{"compound": "Cu2HgIn2S5", "space_group": "Cm", "system": "La at the Hg position (La_Hg), growth conditions most conducive to defect formation", "method": "r²SCAN with HSE06 band edges", "ΔHf (EF = E_VBM + Eg/2) [eV]": 1.47}
{"compound": "Li3BS3", "space_group": "Pnma", "system": "Li vacancy (V_Li), 8d (0.17, 0.51, 0.6), at the defect's most favourable chemical potentials", "method": "r²SCAN with HSE06 band edges", "remark": "further charges may be stable", "ΔHf (EF = E_VBM + Eg/2) [eV]": 0.18}
{"compound": "Li2O2", "space_group": "C2/m", "system": "Cl at the O position (Cl_O), in equilibrium with the competing phases the host would decompose into", "method": "r²SCAN with HSE06 band edges", "ΔHf (EF = E_VBM + Eg/2) [eV]": 2.46}
{"compound": "Y4Ti3GeO14", "space_group": "R-3m", "system": "Ti vacancy (V_Ti), growth conditions most conducive to defect formation", "method": "r²SCAN with HSE06 band edges", "ΔHf (EF = E_VBM + Eg/2) [eV]": 4.06}